Calculations on C substituting for F in α-AlF<sub>3</sub> with r²SCAN yield a distance from the C atom to its nearest neighbour, F (charge +5) of 1.31 Å and a displacement of the C atom from the lattice site (charge +5) of 1.32 Å.